Simulation summary

Task: estimate the rev-vdW-DF2 result for an ordered monolayer of the sulfonic acid C12H26O3S (R-SO3H → RSO3* + ½ H2, R = dodecyl) on bare W(110) surface (molecular coverage 4.04 nm⁻², 2 per periodic cell) (remark: this kind of calculation missed its lab check; such changes were mostly too negative).
Answer: work function change upon coating -3.27 eV

Q: What does optB88-vdW on rev-vdW-DF2 geometries give for an ordered monolayer of the thiol C10H5F17S (R-SH → RS* + H*, R = 1H,1H,2H,2H-perfluorodecyl, H* on a surface anion) on bare wurtzite ZnO(10-10) (2.98 molecules per nm², 1 per cell) (remark: this kind of calculation missed its lab check; such changes were mostly too negative)?
A: The ΔWF upon coating (vacuum-level offset, band bending not included) is 0.35 eV.

Task: estimate the r2SCAN+rVV10 on rev-vdW-DF2 geometries result for an ordered monolayer of the carboxylic acid C13H26O2 (R-COOH → RCOO* + H*, R = dodecyl, H* on a surface anion) on clean α-Al2O3(0001) surface (molecular coverage 5.11 nm⁻², 1 per periodic cell) (remark: this kind of calculation missed its lab check; such changes were mostly too negative).
Answer: ΔWF upon coating (vacuum-level offset, band bending not included) -0.41 eV

Task: estimate the r2SCAN+rVV10 on rev-vdW-DF2 geometries result for an ordered monolayer of the thiol C11H24S (R-SH → RS* + ½ H2, R = undecyl) on bare Au(111) surface (molecular coverage 5.49 nm⁻², 2 per periodic cell) (remark: this kind of calculation missed its lab check; without the metal adatoms that real thiolates bind; such changes were mostly too negative; without the herringbone reconstruction).
Answer: work function change upon coating -1.40 eV

Q: What does rev-vdW-DF2 give for an ordered monolayer of the phosphonic acid C18H39O3P (R-PO(OH)2 → RPO3H* + H*, R = octadecyl, H* on a surface anion) on bare m-HfO2(001) surface (molecular coverage 2.53 nm⁻², 2 per periodic cell) (remark: this kind of calculation missed its lab check; such changes were mostly too negative; protons moved, so the layer isn't quite the equation's product; includes a rearrangement of the surface)?
A: The ΔWF upon coating (vacuum-level offset, band bending not included) is -1.19 eV.

Task: estimate the rev-vdW-DF2 result for an ordered monolayer of the alcohol C12H26O (R-OH → RO* + ½ H2, R = dodecyl) on bare Cu(111) surface (molecular coverage 4.55 nm⁻², 1 per periodic cell) (remark: this kind of calculation missed its lab check; such changes were mostly too negative).
Answer: work function change upon coating -1.64 eV

Q: What does optB88-vdW on rev-vdW-DF2 geometries give for an ordered monolayer of the phosphonic acid C12H27O3P (R-PO(OH)2 → RPO3H* + ½ H2, R = dodecyl) on bare Ta(110) surface (molecular coverage 4.35 nm⁻², 1 per periodic cell) (remark: this kind of calculation missed its lab check; such changes were mostly too negative; noisy by about 0.05 eV)?
A: The work function change upon coating is -2.43 eV.

Task: estimate the optB88-vdW on rev-vdW-DF2 geometries result for an ordered monolayer of the phosphonic acid C11H26NO3P (R-PO(OH)2 → RPO3H* + H*, R = 11-aminoundecyl, H* on a surface anion) on bare Cu2O(111) surface (molecular coverage 4.84 nm⁻², 3 per periodic cell) (remark: this kind of calculation missed its lab check; such changes were mostly too negative; a non-stoichiometric surface may be more stable; not every molecule is bonded to the surface; protons moved, so the layer isn't quite the equation's product; includes a rearrangement of the surface).
Answer: ΔWF upon coating (vacuum-level offset, band bending not included) -1.59 eV

Task: estimate the optB88-vdW on rev-vdW-DF2 geometries result for an ordered monolayer of the thiol C12H23F3S (R-SH → RS* + H*, R = 12,12,12-trifluorododecyl, H* on a surface anion) on bare m-WO3(001) surface (molecular coverage 3.69 nm⁻², 2 per periodic cell) (remark: this kind of calculation missed its lab check; such changes were mostly too negative; protons moved, so the layer isn't quite the equation's product).
Answer: ΔWF upon coating (vacuum-level offset, band bending not included) 0.14 eV

Q: What does optB88-vdW on rev-vdW-DF2 geometries give for an ordered monolayer of the phosphonic acid C18H39O3P (R-PO(OH)2 → RPO3* + H2, R = octadecyl) on bare Mo(110) surface (molecular coverage 4.77 nm⁻², 1 per periodic cell) (remark: this kind of calculation missed its lab check; such changes were mostly too negative; noisy by about 0.05 eV)?
A: The work function change upon coating is -1.26 eV.

Task: estimate the r2SCAN+rVV10 on rev-vdW-DF2 geometries result for an ordered monolayer of the alcohol C8H18O (R-OH → RO* + ½ H2, R = octyl) on bare Ru(0001) (4.54 molecules per nm², 2 per cell) (remark: this kind of calculation missed its lab check; such changes were mostly too negative).
Answer: work function change upon coating -1.67 eV

Q: What does optB88-vdW on rev-vdW-DF2 geometries give for an ordered monolayer of the aminosilane C10H17NSi (O-H* + R-SiMe2(NMe2) → O-SiMe2R* + HNMe2, R = phenyl) on α-quartz SiO2(0001) slab with a geminal hydroxyl coverage of 9.7 OH/nm² (molecular coverage 1.95 nm⁻², 2 per periodic cell) (remark: this kind of calculation missed its lab check; such changes were mostly too negative)?
A: The ΔWF upon coating (vacuum-level offset, band bending not included) is -0.92 eV.

Q: What does optB88-vdW on rev-vdW-DF2 geometries give for an ordered monolayer of the thiol C6H6S (R-SH → RS* + H*, R = phenyl, H* on a surface anion) on pristine (101) face of TiO2 in the anatase structure (molecular coverage 2.58 nm⁻², 1 per periodic cell) (remark: this kind of calculation missed its lab check; such changes were mostly too negative; protons moved, so the layer isn't quite the equation's product)?
A: The ΔWF upon coating (vacuum-level offset, band bending not included) is -1.10 eV.

Q: What does optB88-vdW on rev-vdW-DF2 geometries give for an ordered monolayer of the carboxylic acid C5H10O2 (R-COOH → RCOO* + ½ H2, R = butyl) on bare Ag(111) surface (molecular coverage 3.97 nm⁻², 2 per periodic cell) (remark: this kind of calculation missed its lab check; such changes were mostly too negative; noisy by about 0.05 eV)?
A: The work function change upon coating is -0.24 eV.

Task: estimate the rev-vdW-DF2 result for an ordered monolayer of the amine C18H39N (R-NH2 → RNH2*, R = octadecyl) on bare TiN(100) (3.74 molecules per nm², 1 per cell) (remark: this kind of calculation missed its lab check; such changes were mostly too negative).
Answer: work function change upon coating -1.53 eV

Q: What does rev-vdW-DF2 give for an ordered monolayer of the phosphonic acid C10H6F17O3P (R-PO(OH)2 → RPO3H* + H*, R = 1H,1H,2H,2H-perfluorodecyl, H* on a surface anion) on bare monoclinic ZrO2(-111) (2.25 molecules per nm², 1 per cell) (remark: this kind of calculation missed its lab check; such changes were mostly too negative; protons moved, so the layer isn't quite the equation's product)?
A: The ΔWF upon coating (vacuum-level offset, band bending not included) is 0.17 eV.

Q: What does r2SCAN+rVV10 on rev-vdW-DF2 geometries give for an ordered monolayer of the alkene C8H3F5 (Si-H* + R-CH=CH2 → Si-CH2CH2R*, R = pentafluorophenyl) on H:Si(100)-(2×1) with one Si–H bond per dimer atom (molecular coverage 3.38 nm⁻², 2 per periodic cell) (remark: this kind of calculation missed its lab check; such changes were mostly too negative)?
A: The ΔWF upon coating (vacuum-level offset, band bending not included) is 0.87 eV.

Task: estimate the r2SCAN+rVV10 on rev-vdW-DF2 geometries result for an ordered monolayer of the silanetriol C18H40O3Si (O-H* + R-Si(OH)3 → O-Si(OH)2R* + H2O, R = octadecyl) on β-Si3N4(0001) surface with 6.0 OH/nm² and 6.0 NH/nm² (molecular coverage 4 nm⁻², 2 per periodic cell) (remark: this kind of calculation missed its lab check; such changes were mostly too negative; the silanes aren't cross-linked).
Answer: ΔWF upon coating (vacuum-level offset, band bending not included) -1.41 eV

Task: estimate the r2SCAN+rVV10 on rev-vdW-DF2 geometries result for an ordered monolayer of the thiol C12H10S (R-SH → RS* + ½ H2, R = biphenyl-4-yl) on bare Pt(111) surface (molecular coverage 3.75 nm⁻², 1 per periodic cell) (remark: this kind of calculation missed its lab check; such changes were mostly too negative).
Answer: work function change upon coating -1.99 eV

Task: estimate the rev-vdW-DF2 result for an ordered monolayer of the thiol C8H18S (R-SH → RS* + H*, R = octyl, H* on a surface anion) on bare AlN(10-10) surface (molecular coverage 4.32 nm⁻², 2 per periodic cell) (remark: this kind of calculation missed its lab check; such changes were mostly too negative).
Answer: ΔWF upon coating (vacuum-level offset, band bending not included) -0.37 eV